P5N4Cl11 (P1)
functional: r²SCAN+D4
calculated VBM–CBM gap: 3.0 eV